Calculations on Cd(OH)F [P212121] with r2SCAN yield an E_form of -1.70 eV atom⁻¹.